First-principles data

When Si_N-Vac_N in β-silicon nitride in P6₃/m (first N site 3-coordinate by Si, mean 1.73 Å, second N site 3-coordinate by Si, mean 1.74 Å, spin-only moments 1 μB (charge +1) and 0 μB (charge 0), charge +1 in a higher-lying local minimum) is calculated with HISS (remark: such barriers missed their lab check, and real ones can be far lower), the Marcus barrier for hole capture in charge state 0 is 0.18 eV.

When the point defect Pd_Si in diamond cubic silicon (M_tot = 0 μ_B at q = 0, M_tot = 1 μ_B at q = -1) is calculated with r2SCAN meta-GGA (remark: the spin is unsure; the carrier changes its orbital on the way; such barriers missed their lab check, and real ones can be far lower), the Marcus barrier height for electron trapping at the defect with charge 0 is 0.00 eV.

When the point defect Vac_Si in 4H-silicon carbide (quasi-cubic (k) Si site, total magnetic moment 3 μB for q = -1 and 2 μB for q = -2, metastable configuration for q = -1) is calculated with DD-r2SCAN (remark: the carrier changes its orbital on the way; such barriers missed their lab check, and real ones can be far lower), the Marcus barrier height for electron trapping at the defect with charge -1 is 0.24 eV.

When the point defect Ni_Si in zincblende SiGe in F-43m (ordered alloy, total magnetic moment 1 μB for q = +1 and 2 μB for q = 0) is calculated with DD-r2SCAN (remark: the same atoms are lower as another defect; the spin is unsure; other motions may carry the capture; such barriers missed their lab check, and real ones can be far lower), the Marcus barrier for hole capture in charge state 0 is 0.00 eV.

When C on O's site in monoclinic HfO2 in P21/c (on the O site with 4 Hf neighbours at a mean 2.20 Å, net spin 1 μB at charge -1 and 0 μB at charge -2) is calculated with DD-r2SCAN (remark: one charge is never the lowest (negative U); the host also self-traps holes; such barriers missed their lab check, and real ones can be far lower), the Marcus barrier for hole capture in charge state -2 is 1.57 eV.

When the point defect As_O in monoclinic gallium oxide (O site with 3 Ga ligands, mean bond length 1.91 Å, net spin moment 0 μB when the charge is +1 and 1 μB when it is 0, metastable geometry at charge +1) is calculated with HSE06 hybrid DFT (remark: a lower electronic state was found; one charge is never the lowest (negative U); one vibration describes it poorly; the host also self-traps holes; from an extrapolated curve; such barriers missed their lab check, and real ones can be far lower), the Marcus barrier for hole capture in charge state 0 is 0.14 eV.

When Pd on Zn's site in wurtzite ZnO in P63mc (net spin 3 μB at charge +1 and 2 μB at charge 0) is calculated with DD-r2SCAN (remark: such barriers missed their lab check, and real ones can be far lower), the Marcus barrier height for electron trapping at the defect with charge +1 is 0.32 eV, the height of the crossing point above the initial-state minimum in the configuration coordinate diagram, hole capture at q = 0 is 0.19 eV and the Marcus barrier for hole capture in charge state 0 is 0.13 eV.

When the point defect Li_Zr in m-zirconia (M_tot = 1 μ_B at q = 0, M_tot = 0 μ_B at q = -1) is calculated with HSE06 hybrid DFT (remark: the host also self-traps holes; such barriers missed their lab check, and real ones can be far lower), the Marcus barrier for hole capture in charge state -1 is 0.00 eV.

We ran DD-r2SCAN on Hg on Si's site in α-quartz SiO2 in P3221 (net spin 1 μB at charge -1 and 0 μB at charge -2, in a metastable form at charge -1) (remark: such barriers missed their lab check, and real ones can be far lower) and found that its Marcus barrier height for electron trapping at the defect with charge -1 is 2.07 eV.

When the point defect Auᵢ in α-alumina in R-3c (M_tot = 1 μ_B at q = +2, M_tot = 0 μ_B at q = +1) is calculated with HSE06 hybrid DFT (remark: the same atoms are lower as another defect; it has rearranged away from the named sites; such barriers missed their lab check, and real ones can be far lower), the Marcus barrier height for electron trapping at the defect with charge +2 is 2.30 eV and the Marcus barrier for hole capture in charge state +1 is 0.31 eV.

When Si on Ga's site next to a vacancy of N in wurtzite GaN in P63mc (net spin 1 μB at charge +3 and 0 μB at charge +2, in a metastable form at charge +3) is calculated with HSE06 hybrid DFT (remark: one charge is never the lowest (negative U); the pair isn't bound at some charges; such barriers missed their lab check, and real ones can be far lower), the Marcus barrier height for electron trapping at the defect with charge +3 is 1.38 eV, the height of the crossing point above the initial-state minimum in the configuration coordinate diagram, hole capture at q = +2 is 0.19 eV and the Marcus barrier for hole capture in charge state +2 is 0.18 eV.

We ran HSE06 hybrid DFT on S on O's site in bixbyite In2O3 in Ia-3 (net spin 0 μB at charge +2 and 1 μB at charge +1) (remark: one charge is never the lowest (negative U); the host also self-traps holes; from an extrapolated curve; such barriers missed their lab check, and real ones can be far lower) and found that its Marcus barrier for hole capture in charge state +1 is 0.00 eV.